crystal	system	method	remark	quadrupole coupling C_Q of ⁶⁷Zn [MHz]
amorphous phase of InGaZnO$_4$ (3 K/ps quench)	Zn atom (bonded to 5 O; 2.42 Å from the defect) at interstitial H (charge +1; as a hydroxyl; nearest metals Zn at 2.3 Å, Ga at 2.4 Å, Zn at 2.4 Å, In at 2.6 Å and Zn at 2.7 Å)	LAK on r²SCAN geometries	such values missed their lab check; a learned potential made the glass	-28.5